Calculated properties

[PBEsol] MgGeS₂ (space group R3̄m, rhombohedral): elastic stiffness c13 = 50.83 GPa, elastic stiffness c33 = 120.2 GPa, elastic stiffness c44 = 54.02 GPa, Poisson's ratio (Voigt–Reuss–Hill average) = 0.249, polycrystalline longitudinal elastic wave velocity vl = 6.157 km s⁻¹, shear sound speed (polycrystalline) = 3.558 km s⁻¹
[PBEsol] ZnMg4Se2Te3 (space group I-4m2): elastic stiffness c13 = 36.72 GPa, elastic stiffness c33 = 53.58 GPa, elastic stiffness c44 = 20.19 GPa, Poisson's ratio (Voigt–Reuss–Hill average) = 0.345, polycrystalline longitudinal elastic wave velocity vl = 3.961 km s⁻¹, shear sound speed (polycrystalline) = 1.927 km s⁻¹
[HSE06] CdPd₂Pt (space group P4/mmm, tetragonal): elastic stiffness c13 = 157.1 GPa, elastic stiffness c33 = 186.4 GPa, elastic stiffness c44 = 82.34 GPa, Poisson's ratio (Voigt–Reuss–Hill average) = 0.383, polycrystalline longitudinal elastic wave velocity vl = 4.019 km s⁻¹, shear sound speed (polycrystalline) = 1.751 km s⁻¹
[HSE06] Ni₂RuV (space group P4/mmm, tetragonal): elastic stiffness c13 = 182.3 GPa, elastic stiffness c33 = 410.2 GPa, elastic stiffness c44 = 157.0 GPa, Poisson's ratio (Voigt–Reuss–Hill average) = 0.297, polycrystalline longitudinal elastic wave velocity vl = 6.678 km s⁻¹, shear sound speed (polycrystalline) = 3.590 km s⁻¹